Calculated properties

Task: estimate the PET-MAD-S 1.6 (machine-learned potential) result for ScNbGa2Sb2 [Amm2] (+2.4% biaxial strain in the (001) plane, other dimensions held).
Answer: strain energy 15.19 meV per atom and average in-plane normal stress (+ tensile, − compressive) 4.754 GPa

Task: estimate the vdW-DF2 result for Cr3Ga [Pm-3n].
Answer: DOS within ~0.2 eV of EF 0.686 states/eV per atom

Q: What does MS2 give for rhombohedral Ti5C2N3 [R-3m]?
A: The DOS within ~0.2 eV of EF is 0.309 states/eV per atom.

Q: What does WC give for a sheet of WMoSe4 (+1% biaxial strain in its plane)?
A: The hole effective mass mh* harmonically averaged over directions is 0.519 mₑ, the strain energy is 2.455 meV per atom and the mean in-plane 2D stress (positive = tensile) is 1.407 N/m.